## ZnCdAl (P4mm), -3% uniaxial strain along [110]
PET-OMat-S (machine-learned potential) results
energy relative to the unstrained cell: 3.051 meV/atom
uniaxial stress, positive in tension: -1.755 GPa

## rhombohedral ordered GaP0.8As0.2 (R3m), -0.8% uniaxial strain along [1-100]
SevenNet-l3i5 (machine-learned potential) results
energy relative to the unstrained cell: 0.422 meV/atom
uniaxial stress, positive in tension: -0.790 GPa

## Ni2GaBi (Pmn21), +0.75% uniaxial strain along [001]
SevenNet-l3i5 (machine-learned potential) results
energy relative to the unstrained cell: 0.163 meV/atom
uniaxial stress, positive in tension: 0.421 GPa

## CeZrNi4 (F-43m), -3% biaxial strain in the (001) plane, other dimensions held
PBEsol results
remark: doubtful
energy relative to the unstrained cell: 29.97 meV/atom

## cubic KLaNbRuO6 (F-43m), +3% uniaxial strain along [111], other dimensions held
SevenNet-l3i5 (machine-learned potential) results
energy relative to the unstrained cell: -2.923 meV/atom
uniaxial stress, positive in tension: 2.985 GPa

## trigonal Se (elemental selenium) (P3121), -1.6% biaxial strain in the (0001) plane
r2SCAN+D3(BJ) results
remark: doubtful: it relaxed to a cell whose proportions differ from the given one's by over 8%
energy relative to the unstrained cell: 1.214 meV/atom
mean in-plane stress, positive in tension: -0.355 GPa

## trigonal zirconium niobium molybdenum nitride (ZrNb3Mo2N6) (P3m1), +1.2% biaxial strain in the (0001) plane
PET-OMAD-S (machine-learned potential) results
energy relative to the unstrained cell: 5.142 meV/atom
mean in-plane stress, positive in tension: 6.297 GPa

## Hg2SeTe (P3m1), +2.4% uniaxial strain along [11-20], other dimensions held
Stillinger-Weber (force field) results
energy relative to the unstrained cell: 3.753 meV/atom
uniaxial stress, positive in tension: 1.620 GPa